| Compound | Symmetry | Functional | Density of states at the Fermi level [per eV per atom] |
|---|---|---|---|
| Ti2AgZn3 | P4/mmm | r2SCAN | 0.43 |
| Fe5Rh6Ge | P2/m | r2SCAN | 0.31 |
| CaAu2Zn4 | P42/mnm | r2SCAN | 0.30 |
| SrY5Mg6 | Immm | r2SCAN | 0.85 |
| Rb4TlNp3Se8 | R-3m | r²SCAN+rVV10 | 0.30 |
| Zr2PTe | R3m | r2SCAN | 0.52 |
| YPd2Al | P63/mmc | r2SCAN | 0.54 |
| BaW4O12 | Im-3m | r²SCAN+U | 0.17 |
| Pd5Sn3 | Cmmm | r2SCAN | 0.36 |
| Mg2ZrIn5 | I4/mmm | r2SCAN | 0.45 |
| ZrRhCu2 | I-4m2 | r2SCAN | 0.43 |
| CeAuAl | Pnma | r2SCAN | 0.95 |
| Ba6Pt2Br3Cl | C2/m | r²SCAN+rVV10 | 0.43 |
| Zr6GaSn2 | P-62m | r2SCAN | 0.69 |
| Hf3VIr12 | P4/mmm | r2SCAN | 0.57 |
| Ag3MnF8 | C222 | r²SCAN+U | 0.48 |